BiSrCs (space group P4/nmm, tetragonal) was studied in MACE-MPA-0+D3(BJ) (machine-learned potential), where its cell volume per atom equals 46.9 Å³ per atom.
PtRb₄As₂ (space group R-3m, rhombohedral) was studied in r2SCAN+SOC, where its density of states within about 0.4 eV of the Fermi energy equals 0.635 states/eV per atom.
The (11-20) surface of TiCoSi4 (space group R-3m) (7.2 Å film) was studied in HSEsol, where its work function φ equals 4.70 eV.
Within LDA (VWN), the (110) surface of GaAuCa (space group C2/m, monoclinic) (7.8 Å thin film) (remark: doubtful: it includes the strain energy of another functional's geometry) is found to have a surface energy σ of 1.32 J m⁻².
Within PET-OMAD-S (machine-learned potential), the (100) surface of BaPt₂GeBi (space group P2₁/m, monoclinic) (19.1 Å thin film) is found to have a surface energy σ of 0.57 J m⁻².
Within N12, the (101) surface of Pd₂Sc₃ (space group P4/mmm, tetragonal) (12.8 Å thin film) is found to have a density of states within about 0.2 eV of the Fermi energy of 1.084 states/eV per atom.
A neutral C vacancy defect (next to 2 C) in YC₂ (space group C2/m, monoclinic) (supercell size: 24 atoms) was studied in r²SCAN, where its density of states within about 0.4 eV of the Fermi energy equals 0.140 states/eV per atom.
Within PET-OMat-S (machine-learned potential), substitutional Co in alpha-Sn (space group Fd-3m, cubic) (substitution level 1/32) is found to have a substitution energy of 1.67 eV.
The (100) surface of CuY₂Mg₂ (space group Ibam, orthorhombic) (6.4 Å thin film) was studied in HSE, where its calculated band-gap energy equals 0.00 eV.
Within r²SCAN, an O-for-N substitution in α-Li₃N (substitution level 1/8) is found to have a substitution energy of -2.74 eV.
Within vdW-DF-cx, the (010) surface of YC (space group C2/m, monoclinic) (8.7 Å thin film) is found to have a density of states within about 0.2 eV of the Fermi energy of 0.748 states/eV per atom.
Within PET-OMat-S (machine-learned potential), the (111) surface of Ti6Ga2C (space group Fm-3m) (18.7 Å film) is found to have a surface energy σ of 1.67 J m⁻².
Within AM05, a neutral Ir vacancy defect (next to 8 Ir and 4 Ni) in NiIr₆Ru (space group P4/mmm, tetragonal) (supercell size: 32 atoms) is found to have a density of states within about 0.4 eV of the Fermi energy of 1.146 states/eV per atom.
Within GGA-PBEsol, neutral antisite Mo on the Ta sublattice (next to 8 W) in Mo₂W₃Ta₃ (space group P-1, triclinic) (supercell size: 32 atoms) is found to have a density of states within about 0.4 eV of the Fermi energy of 0.483 states/eV per atom.
Within HISS, MnCrSe₄ (space group P2/m, monoclinic) is found to have a calculated band-gap energy of 0.00 eV.
Within HSE, Mg₂GePbP₄ (space group I-4, tetragonal) is found to have a formation energy of -0.26 eV per atom.
The (001) surface of SrPdIn (space group Pnma) (8.5 Å film) was studied in HSE, where its density of states within about 0.2 eV of the Fermi energy equals 0.557 states/eV per atom.
Ni₂Rh₄Ti₂B (space group I4/mmm, tetragonal) was studied in vdW-DF2, where its calculated band-gap energy equals 0.00 eV.
A neutral Re vacancy defect in ReZrSe₄ (space group P-1, triclinic) (supercell size: 36 atoms) was studied in r²SCAN, where its density of states within about 0.4 eV of the Fermi energy equals 0.426 states/eV per atom.
Within r²SCAN, MgSnS2 (space group Pmmm) is found to have a lattice constant a of 3.827 angstrom, a lattice parameter b of 5.614 angstrom and a lattice parameter c of 11.89 angstrom.
Within HSE, the (111) surface of L12 Rh₃Nb (8.9 Å thin film) is found to have a calculated band-gap energy of 0.00 eV.
Within PET-OMat-S (machine-learned potential), the (010) surface of MnMg₁₃ (space group C2/m, monoclinic) (8.7 Å thin film) (remark: not the ground state) is found to have a surface energy σ of 0.72 J m⁻².
The (11-20) surface of TiZrB₄ (space group P6/mmm, hexagonal) (4.6 Å thin film) was studied in PBEsol+DMFT, where its maximum long-time d-shell magnetic moment in the paramagnetic phase equals 0.113 μB, its maximum equal-time d-shell moment equals 1.536 μB and its quasiparticle mass enhancement 1/Z equals 1.057.
A Ga-for-Ge substitution in MoTi₂Ge₂Si₄ (space group C222, orthorhombic) (substitution level 1/8) was studied in r²SCAN, where its substitution energy equals -0.07 eV.